Simulation summary

## holmium oxychloride (HoOCl) in P4/nmm
a search for surface states (r2SCAN+rVV10) results
remark: 4f levels left out
semilocal-DFT surface bandgap: 5.39 eV

## ordered BaGe1.5Si0.5O5 in C2/m
a search for surface states (r2SCAN) results
semilocal-DFT surface bandgap: 3.10 eV